Relaxed structures from a DFT study of the reaction Ga(CH3)3(g) → Ga(CH3)2* + CH3* (dissociative adsorption; Ga(CH3)2 goes to the P atom and CH3 to the In atom) at two top atoms that face each other across a trough (bare In and bare P) on clean InP(110)

They can include metastable forms, forms that only their symmetry keeps from distorting, and reference structures, such as a clean host or a free molecule. Many lattices were held, and may come from another functional. Learned potentials proposed many of the starting structures, and made any amorphous part.

A slab (3 C, 1 Ga, 21 H, 30 In and 30 P atoms), relaxed in r2SCAN+rVV10 with the first 24 atoms held:
85
Lattice="12.4857 0 0 0 11.7716 0 0 0 27.5" pbc="T T F"
H 0 1.01 6
H 4.162 1.01 6
H 8.324 1.01 6
H 0 6.896 6
H 4.162 6.896 6
H 8.324 6.896 6
H 2.081 3.589 6.261
H 6.243 3.589 6.261
H 10.405 3.589 6.261
H 2.081 9.475 6.261
H 6.243 9.475 6.261
H 10.405 9.475 6.261
In 0 0 7.429
In 4.162 0 7.429
In 8.324 0 7.429
P 2.081 4.414 7.429
P 6.243 4.414 7.429
P 10.405 4.414 7.429
In 0 5.886 7.429
In 4.162 5.886 7.429
In 8.324 5.886 7.429
P 2.081 10.3 7.429
P 6.243 10.3 7.429
P 10.405 10.3 7.429
P 0 1.395 9.528
P 4.164 1.392 9.532
P 8.327 1.389 9.534
In 2.083 2.868 9.483
In 6.247 2.866 9.483
In 10.403 2.87 9.483
P 0.002 7.276 9.534
P 4.164 7.272 9.532
P 8.325 7.274 9.537
In 2.086 8.748 9.477
In 6.244 8.748 9.477
In 10.406 8.749 9.481
P 2.084 4.301 11.596
P 6.248 4.3 11.603
P 10.403 4.311 11.597
In 0.005 5.785 11.582
In 4.167 5.78 11.579
In 8.321 5.792 11.592
P 2.088 10.203 11.588
P 6.252 10.189 11.598
P 10.405 10.189 11.6
In 4.179 11.68 11.58
In 8.328 11.683 11.588
In 12.482 11.675 11.569
P 12.484 1.418 13.633
P 4.167 1.414 13.657
P 8.321 1.416 13.666
P 4.172 7.242 13.655
P 0.001 7.256 13.67
P 8.326 7.277 13.685
In 2.091 8.709 13.686
In 6.23 8.736 13.738
In 10.415 8.743 13.747
In 2.083 2.9 13.772
In 6.241 2.906 13.787
In 10.407 2.9 13.764
In 4.241 11.328 15.328
In 8.317 11.296 15.312
In 12.382 11.343 15.309
In 8.331 5.395 15.368
In 0.012 5.444 15.454
In 4.175 5.479 15.506
P 2.062 10.16 15.836
P 2.087 4.127 15.978
P 10.41 4.149 15.999
P 6.257 4.154 16.021
P 6.258 10.023 15.981
P 10.378 10.032 15.985
H 3.019 7.132 16.425
H 0.045 7.694 16.602
H 4.492 7.891 17.178
C 3.526 7.417 17.354
C 0.364 7.591 17.649
H 0.639 6.552 17.88
Ga 2.026 8.698 17.883
H 3.571 6.594 18.072
H 11.992 7.867 18.267
H 3.229 10.473 19.297
C 2.281 9.937 19.388
H 1.472 10.671 19.434
H 2.292 9.386 20.333

A slab (3 C, 1 Ga, 21 H, 30 In and 30 P atoms), relaxed in r2SCAN+rVV10 with the first 24 atoms held:
85
Lattice="12.4857 0 0 0 11.7716 0 0 0 27.5" pbc="T T F"
H 0 1.01 6
H 4.162 1.01 6
H 8.324 1.01 6
H 0 6.896 6
H 4.162 6.896 6
H 8.324 6.896 6
H 2.081 3.589 6.261
H 6.243 3.589 6.261
H 10.405 3.589 6.261
H 2.081 9.475 6.261
H 6.243 9.475 6.261
H 10.405 9.475 6.261
In 0 0 7.429
In 4.162 0 7.429
In 8.324 0 7.429
P 2.081 4.414 7.429
P 6.243 4.414 7.429
P 10.405 4.414 7.429
In 0 5.886 7.429
In 4.162 5.886 7.429
In 8.324 5.886 7.429
P 2.081 10.3 7.429
P 6.243 10.3 7.429
P 10.405 10.3 7.429
P 4.163 1.393 9.531
P 8.325 1.387 9.535
P 12.483 1.393 9.529
In 2.08 2.867 9.481
In 6.247 2.866 9.482
In 10.401 2.869 9.484
P 0.001 7.276 9.534
P 4.164 7.274 9.53
P 8.324 7.274 9.537
In 2.084 8.747 9.476
In 6.244 8.749 9.477
In 10.405 8.75 9.481
P 2.083 4.302 11.593
P 6.248 4.302 11.601
P 10.402 4.31 11.597
In 0.003 5.783 11.581
In 4.167 5.781 11.575
In 8.322 5.794 11.593
P 2.087 10.201 11.587
P 6.25 10.187 11.598
P 10.403 10.187 11.602
In 4.177 11.678 11.576
In 8.325 11.681 11.589
In 12.48 11.672 11.57
P 0 1.418 13.632
P 4.167 1.415 13.651
P 8.324 1.414 13.665
P 4.173 7.239 13.652
P 0.003 7.253 13.67
P 8.326 7.276 13.689
In 2.093 8.708 13.686
In 6.229 8.737 13.741
In 10.417 8.741 13.749
In 2.085 2.9 13.767
In 6.244 2.904 13.781
In 10.408 2.899 13.764
In 4.242 11.333 15.326
In 8.32 11.294 15.313
In 12.385 11.345 15.309
In 8.335 5.392 15.37
In 0.018 5.441 15.457
In 4.18 5.472 15.5
P 2.066 10.162 15.834
P 2.092 4.121 15.976
P 6.261 4.149 16.017
P 10.414 4.147 15.999
P 6.258 10.026 15.981
P 10.382 10.032 15.988
H 3.068 7.166 16.398
H 0.043 7.705 16.604
H 4.523 7.878 17.22
C 3.544 7.415 17.353
C 0.382 7.579 17.642
H 0.672 6.538 17.844
Ga 2.042 8.692 17.877
H 3.554 6.572 18.048
H 12.022 7.833 18.284
H 3.23 10.476 19.295
C 2.289 9.927 19.387
H 1.471 10.649 19.442
H 2.313 9.371 20.329

A slab (3 C, 1 Ga, 21 H, 30 In and 30 P atoms), relaxed in r2SCAN+rVV10 with the first 24 atoms held:
85
Lattice="12.4857 0 0 0 11.7716 0 0 0 27.5" pbc="T T F"
H 0 1.01 6
H 4.162 1.01 6
H 8.324 1.01 6
H 0 6.896 6
H 4.162 6.896 6
H 8.324 6.896 6
H 2.081 3.589 6.261
H 6.243 3.589 6.261
H 10.405 3.589 6.261
H 2.081 9.475 6.261
H 6.243 9.475 6.261
H 10.405 9.475 6.261
In 0 0 7.429
In 4.162 0 7.429
In 8.324 0 7.429
P 2.081 4.414 7.429
P 6.243 4.414 7.429
P 10.405 4.414 7.429
In 0 5.886 7.429
In 4.162 5.886 7.429
In 8.324 5.886 7.429
P 2.081 10.3 7.429
P 6.243 10.3 7.429
P 10.405 10.3 7.429
P 4.163 1.396 9.528
P 8.326 1.384 9.536
P 12.482 1.394 9.527
In 2.078 2.87 9.484
In 6.249 2.868 9.483
In 10.4 2.872 9.485
P 0 7.275 9.54
P 4.162 7.267 9.535
P 8.323 7.277 9.535
In 2.087 8.741 9.47
In 6.238 8.745 9.475
In 10.403 8.748 9.48
P 2.079 4.31 11.59
P 6.25 4.314 11.59
P 10.398 4.32 11.595
In 0 5.794 11.598
In 4.166 5.788 11.597
In 8.319 5.807 11.598
P 2.083 10.195 11.583
P 6.247 10.176 11.601
P 10.4 10.175 11.609
In 4.178 11.668 11.561
In 8.321 11.671 11.586
In 12.475 11.662 11.557
P 0.002 1.429 13.6
P 4.173 1.434 13.613
P 8.299 1.413 13.652
In 10.388 2.882 13.741
P 0 7.246 13.72
P 4.168 7.193 13.695
P 8.313 7.272 13.707
In 2.112 8.669 13.653
In 6.198 8.715 13.74
In 2.096 2.917 13.765
In 6.23 2.945 13.779
In 10.406 8.728 13.759
In 8.314 11.306 15.306
In 4.292 11.387 15.301
In 12.345 11.377 15.279
In 0.032 5.33 15.401
In 8.309 5.368 15.379
In 4.169 5.59 15.75
P 2.079 10.234 15.751
P 2.1 4.08 15.989
P 6.241 4.134 16.02
P 10.399 4.12 15.982
P 6.255 10.032 15.982
P 10.377 10.043 15.993
H 2.731 7.397 16.62
H 12.472 7.744 16.957
H 4.389 8.014 17.146
C 3.639 7.227 17.21
Ga 2.058 8.986 17.811
C 0.42 7.897 17.952
H 3.462 6.823 18.204
H 0.657 6.927 18.402
H 12.139 8.382 18.562
H 4.045 10.205 18.855
C 3.05 9.927 19.21
H 2.519 10.838 19.499
H 3.16 9.296 20.095

A slab (3 C, 1 Ga, 21 H, 30 In and 30 P atoms), relaxed in r2SCAN+rVV10 with the first 24 atoms held:
85
Lattice="12.4857 0 0 0 11.7716 0 0 0 27.5" pbc="T T F"
H 0 1.01 6
H 4.162 1.01 6
H 8.324 1.01 6
H 0 6.896 6
H 4.162 6.896 6
H 8.324 6.896 6
H 2.081 3.589 6.261
H 6.243 3.589 6.261
H 10.405 3.589 6.261
H 2.081 9.475 6.261
H 6.243 9.475 6.261
H 10.405 9.475 6.261
In 0 0 7.429
In 4.162 0 7.429
In 8.324 0 7.429
P 2.081 4.414 7.429
P 6.243 4.414 7.429
P 10.405 4.414 7.429
In 0 5.886 7.429
In 4.162 5.886 7.429
In 8.324 5.886 7.429
P 2.081 10.3 7.429
P 6.243 10.3 7.429
P 10.405 10.3 7.429
P -0.001 1.39 9.536
P 4.159 1.386 9.534
P 8.322 1.388 9.535
In 2.081 2.864 9.48
In 6.239 2.858 9.472
In 10.403 2.863 9.48
P 4.156 7.279 9.531
P 8.322 7.275 9.532
P 12.483 7.276 9.533
In 2.075 8.757 9.487
In 6.24 8.751 9.478
In 10.402 8.753 9.483
P 2.073 4.303 11.6
P 6.237 4.31 11.585
P 10.408 4.297 11.602
In 4.149 5.79 11.575
In 8.33 5.779 11.572
In 12.481 5.796 11.585
P 2.071 10.197 11.602
P 6.238 10.187 11.59
P 10.403 10.195 11.596
In 4.157 11.67 11.586
In 8.318 11.668 11.584
In 12.479 11.685 11.594
P 4.153 7.306 13.643
P 8.325 7.295 13.636
P 4.151 1.362 13.67
P 8.318 1.367 13.67
P 12.482 1.391 13.693
In 6.231 2.824 13.689
In 2.089 2.857 13.746
P 12.481 7.304 13.66
In 10.389 2.853 13.752
In 2.075 8.794 13.775
In 6.244 8.779 13.758
In 10.397 8.788 13.767
In 12.473 5.416 15.309
In 4.065 5.457 15.32
In 8.408 5.45 15.318
In 12.473 11.281 15.379
In 8.301 11.333 15.463
In 4.143 11.352 15.486
P 6.235 4.276 15.83
P 10.418 4.145 15.99
P 2.051 4.152 15.982
P 2.063 10.034 16.015
P 6.23 10 15.969
P 10.391 10.036 16.003
H 8.182 1.783 16.582
H 3.937 2.022 16.831
H 5.317 0.813 16.913
C 4.707 1.554 17.448
C 7.906 1.715 17.644
H 7.65 0.684 17.923
Ga 6.237 2.824 17.875
H 8.783 2.024 18.217
H 4.266 1.091 18.334
H 5.106 4.662 19.277
C 6.037 4.096 19.364
H 6.87 4.803 19.392
H 6.018 3.559 20.317

A slab (3 C, 1 Ga, 21 H, 30 In and 30 P atoms), relaxed in r2SCAN+rVV10 with the first 24 atoms held:
85
Lattice="12.4857 0 0 0 11.7716 0 0 0 27.5" pbc="T T F"
H 0 1.01 6
H 4.162 1.01 6
H 8.324 1.01 6
H 0 6.896 6
H 4.162 6.896 6
H 8.324 6.896 6
H 2.081 3.589 6.261
H 6.243 3.589 6.261
H 10.405 3.589 6.261
H 2.081 9.475 6.261
H 6.243 9.475 6.261
H 10.405 9.475 6.261
In 0 0 7.429
In 4.162 0 7.429
In 8.324 0 7.429
P 2.081 4.414 7.429
P 6.243 4.414 7.429
P 10.405 4.414 7.429
In 0 5.886 7.429
In 4.162 5.886 7.429
In 8.324 5.886 7.429
P 2.081 10.3 7.429
P 6.243 10.3 7.429
P 10.405 10.3 7.429
P 4.16 1.392 9.532
P 8.32 1.387 9.535
P 12.48 1.392 9.53
In 2.077 2.867 9.482
In 6.243 2.867 9.483
In 10.398 2.867 9.483
P -0.001 7.275 9.534
P 4.162 7.273 9.531
P 8.322 7.274 9.537
In 2.082 8.746 9.476
In 6.242 8.748 9.477
In 10.403 8.749 9.48
P 2.076 4.302 11.594
P 6.241 4.301 11.602
P 10.395 4.31 11.596
In 4.16 5.782 11.578
In 8.315 5.793 11.593
In 12.48 5.784 11.582
P 2.08 10.198 11.589
P 6.246 10.185 11.599
P 10.397 10.185 11.601
In 4.171 11.673 11.576
In 8.321 11.68 11.588
In 12.474 11.669 11.57
P 12.474 1.419 13.63
P 4.157 1.407 13.652
P 8.314 1.414 13.664
P 4.165 7.239 13.658
P 8.323 7.276 13.688
P 12.479 7.252 13.671
In 2.083 8.705 13.689
In 6.225 8.733 13.742
In 2.074 2.897 13.766
In 6.23 2.9 13.78
In 10.396 2.901 13.764
In 10.412 8.744 13.751
In 4.241 11.322 15.325
In 8.319 11.296 15.312
In 12.385 11.352 15.313
In 8.318 5.392 15.368
In 0 5.443 15.459
In 4.161 5.466 15.5
P 2.061 10.159 15.839
P 2.071 4.117 15.975
P 6.245 4.146 16.015
P 10.396 4.147 16.001
P 6.261 10.022 15.982
P 10.382 10.037 15.988
H 3.04 7.133 16.428
H 0.044 7.698 16.592
H 4.502 7.895 17.191
C 3.535 7.422 17.363
C 0.374 7.567 17.632
H 0.673 6.528 17.832
Ga 2.026 8.692 17.882
H 3.58 6.597 18.078
H 12.005 7.81 18.268
H 3.186 10.483 19.317
C 2.247 9.929 19.394
H 1.424 10.647 19.436
H 2.259 9.374 20.337

A slab (3 C, 1 Ga, 21 H, 30 In and 30 P atoms), relaxed in r2SCAN+rVV10 with the first 24 atoms held:
85
Lattice="12.4857 0 0 0 11.7716 0 0 0 27.5" pbc="T T F"
H 0 1.01 6
H 4.162 1.01 6
H 8.324 1.01 6
H 0 6.896 6
H 4.162 6.896 6
H 8.324 6.896 6
H 2.081 3.589 6.261
H 6.243 3.589 6.261
H 10.405 3.589 6.261
H 2.081 9.475 6.261
H 6.243 9.475 6.261
H 10.405 9.475 6.261
In 0 0 7.429
In 4.162 0 7.429
In 8.324 0 7.429
P 2.081 4.414 7.429
P 6.243 4.414 7.429
P 10.405 4.414 7.429
In 0 5.886 7.429
In 4.162 5.886 7.429
In 8.324 5.886 7.429
P 2.081 10.3 7.429
P 6.243 10.3 7.429
P 10.405 10.3 7.429
P 0.001 1.393 9.531
P 4.163 1.39 9.534
P 8.326 1.39 9.534
In 2.083 2.868 9.482
In 6.245 2.865 9.479
In 10.406 2.868 9.482
P 0.001 7.276 9.533
P 4.164 7.27 9.537
P 8.325 7.274 9.534
In 2.085 8.747 9.477
In 6.242 8.749 9.479
In 10.405 8.751 9.48
P 2.082 4.306 11.597
P 6.245 4.31 11.596
P 10.409 4.309 11.598
In 0.004 5.794 11.585
In 4.159 5.791 11.595
In 8.329 5.794 11.588
P 2.081 10.181 11.595
P 6.249 10.188 11.598
P 10.414 10.189 11.596
In 0.008 11.674 11.574
In 4.161 11.662 11.574
In 8.331 11.672 11.581
P 0.009 1.398 13.652
P 4.142 1.379 13.659
P 8.331 1.399 13.663
In 6.22 2.829 13.706
In 10.416 2.873 13.75
P 0.014 7.273 13.68
P 4.173 7.274 13.666
P 8.337 7.293 13.664
In 2.085 2.885 13.756
In 2.096 8.75 13.754
In 6.244 8.756 13.757
In 10.422 8.757 13.752
In 0.037 5.382 15.349
In 8.381 5.422 15.343
In 0.007 11.288 15.318
In 4.161 11.276 15.335
In 8.34 11.282 15.323
In 4.166 5.507 15.471
P 6.287 4.147 15.898
P 2.111 4.132 15.981
P 10.436 4.14 15.981
P 2.079 10.037 15.98
P 10.417 10.039 15.978
P 6.254 10.053 15.978
H 4.331 7.792 16.848
H 7.587 7.315 17.121
C 4.244 6.988 17.585
H 3.198 6.688 17.69
Ga 5.787 5.666 18.017
C 7.492 6.672 18.008
H 8.363 6.012 18.1
H 4.483 7.495 18.535
H 7.53 7.358 18.863
H 4.324 3.812 18.988
C 5.219 4.334 19.333
H 6.007 3.598 19.506
H 4.985 4.822 20.285

A slab (3 C, 1 Ga, 21 H, 30 In and 30 P atoms), relaxed in r2SCAN+rVV10 with the first 24 atoms held:
85
Lattice="12.4857 0 0 0 11.7716 0 0 0 27.5" pbc="T T F"
H 0 1.01 6
H 4.162 1.01 6
H 8.324 1.01 6
H 0 6.896 6
H 4.162 6.896 6
H 8.324 6.896 6
H 2.081 3.589 6.261
H 6.243 3.589 6.261
H 10.405 3.589 6.261
H 2.081 9.475 6.261
H 6.243 9.475 6.261
H 10.405 9.475 6.261
In 0 0 7.429
In 4.162 0 7.429
In 8.324 0 7.429
P 2.081 4.414 7.429
P 6.243 4.414 7.429
P 10.405 4.414 7.429
In 0 5.886 7.429
In 4.162 5.886 7.429
In 8.324 5.886 7.429
P 2.081 10.3 7.429
P 6.243 10.3 7.429
P 10.405 10.3 7.429
P 4.162 1.395 9.527
P 8.326 1.386 9.535
P 12.481 1.393 9.528
In 2.078 2.869 9.483
In 6.249 2.867 9.482
In 10.4 2.872 9.485
P -0.001 7.274 9.541
P 4.163 7.267 9.535
P 8.324 7.277 9.536
In 2.087 8.741 9.472
In 6.238 8.744 9.474
In 10.404 8.748 9.48
P 2.079 4.31 11.589
P 6.25 4.314 11.589
P 10.398 4.319 11.597
In 0 5.794 11.601
In 4.165 5.788 11.598
In 8.319 5.807 11.599
P 2.08 10.191 11.587
P 6.245 10.174 11.6
P 10.397 10.175 11.607
In 4.174 11.664 11.557
In 8.317 11.671 11.583
In 12.473 11.66 11.558
P 0.001 1.425 13.603
P 4.172 1.437 13.604
P 8.298 1.411 13.65
In 10.387 2.877 13.741
P 0 7.243 13.725
P 4.169 7.19 13.699
P 8.313 7.269 13.711
In 2.114 8.664 13.66
In 6.199 8.713 13.739
In 2.093 2.916 13.763
In 6.231 2.944 13.775
In 10.405 8.726 13.756
In 8.32 11.304 15.305
In 4.299 11.391 15.291
In 12.353 11.371 15.282
In 0.029 5.323 15.4
In 8.305 5.361 15.381
In 4.164 5.587 15.753
P 2.09 10.234 15.753
P 2.097 4.074 15.99
P 6.236 4.129 16.019
P 10.396 4.113 15.982
P 6.258 10.034 15.978
P 10.381 10.039 15.991
H 2.686 7.337 16.692
H 12.467 7.784 17.031
H 4.356 8.034 17.075
C 3.641 7.223 17.216
Ga 2.089 9.01 17.828
C 0.434 7.956 18.014
H 3.552 6.85 18.234
H 0.654 6.993 18.487
H 12.173 8.475 18.621
H 4.119 10.204 18.813
C 3.127 9.949 19.194
H 2.618 10.872 19.487
H 3.246 9.324 20.083

A slab (3 C, 1 Ga, 21 H, 30 In and 30 P atoms), relaxed in r2SCAN+rVV10 with the first 24 atoms held:
85
Lattice="12.4857 0 0 0 11.7716 0 0 0 27.5" pbc="T T F"
H 0 1.01 6
H 4.162 1.01 6
H 8.324 1.01 6
H 0 6.896 6
H 4.162 6.896 6
H 8.324 6.896 6
H 2.081 3.589 6.261
H 6.243 3.589 6.261
H 10.405 3.589 6.261
H 2.081 9.475 6.261
H 6.243 9.475 6.261
H 10.405 9.475 6.261
In 0 0 7.429
In 4.162 0 7.429
In 8.324 0 7.429
P 2.081 4.414 7.429
P 6.243 4.414 7.429
P 10.405 4.414 7.429
In 0 5.886 7.429
In 4.162 5.886 7.429
In 8.324 5.886 7.429
P 2.081 10.3 7.429
P 6.243 10.3 7.429
P 10.405 10.3 7.429
P 4.163 1.396 9.526
P 8.326 1.385 9.536
P 12.482 1.393 9.527
In 2.078 2.869 9.483
In 6.25 2.868 9.483
In 10.4 2.872 9.485
P 0 7.275 9.54
P 4.163 7.266 9.535
P 8.323 7.277 9.536
In 2.088 8.741 9.471
In 6.238 8.744 9.474
In 10.404 8.748 9.48
P 2.078 4.309 11.59
P 6.25 4.315 11.589
P 10.397 4.319 11.596
In -0.001 5.792 11.597
In 4.164 5.788 11.598
In 8.32 5.808 11.599
P 2.081 10.193 11.584
P 6.245 10.175 11.6
P 10.398 10.175 11.608
In 4.175 11.666 11.556
In 8.318 11.671 11.585
In 12.474 11.661 11.558
P 0.001 1.429 13.601
P 4.173 1.437 13.604
P 8.297 1.41 13.652
In 10.385 2.878 13.741
P 0 7.245 13.719
P 4.167 7.191 13.699
P 8.313 7.271 13.711
In 2.112 8.668 13.657
In 6.197 8.712 13.737
In 2.094 2.918 13.766
In 6.231 2.945 13.777
In 10.406 8.727 13.756
In 8.314 11.301 15.306
In 4.296 11.39 15.289
In 12.346 11.376 15.279
In 0.031 5.33 15.401
In 8.308 5.364 15.381
P 2.084 10.24 15.749
In 4.168 5.59 15.757
P 2.099 4.08 15.991
P 6.239 4.131 16.019
P 10.399 4.117 15.982
P 6.253 10.03 15.978
P 10.378 10.04 15.991
H 2.742 7.406 16.635
H 0.003 7.756 16.961
H 4.405 8.015 17.149
C 3.654 7.23 17.217
Ga 2.07 9.003 17.814
C 0.436 7.906 17.956
H 3.48 6.831 18.215
H 0.677 6.936 18.402
H 12.154 8.386 18.568
H 4.049 10.252 18.834
C 3.07 9.942 19.207
H 2.522 10.833 19.527
H 3.217 9.297 20.076
